tetragonal InPtRhZr (I-4m2) by DFT-r2SCAN -> 400–700 nm absorption cross section per volume of a sphere in water in the small-particle limit 11 μm²/μm³, 700–1350 nm absorption cross section per volume of a sphere in water in the small-particle limit 3.9 μm²/μm³
tetragonal Ir2Ca2GeSi (P4mm) by DFT-r2SCAN -> 400–700 nm absorption cross section per volume of a sphere in water in the small-particle limit 20 μm²/μm³, 700–1350 nm absorption cross section per volume of a sphere in water in the small-particle limit 4.9 μm²/μm³